Computed values

| Crystal | Symmetry | System | Theory | Remark | Result |
|---|---|---|---|---|---|
| Ni₅Ir | Cmmm, No. 65 | -2.25% biaxial strain in the (010) plane, other dimensions held | r²SCAN | - | electronic density of states near the Fermi level (within about 0.2 eV) 1.107 states/eV per atom; near-E_F spin polarization -65.83 %; largest local spin magnetic moment μ_spin 0.829 μ_B; E_strained − E_unstrained 19.46 meV atom⁻¹; mean biaxial stress (tension positive) -13.17 GPa |
| AgCl₃ | R-3m, No. 166 | - | r²SCAN | doubtful: two programs disagree under PBEsol | lowest zone-center optical phonon frequency (negative if imaginary) -40.50 cm^-1 |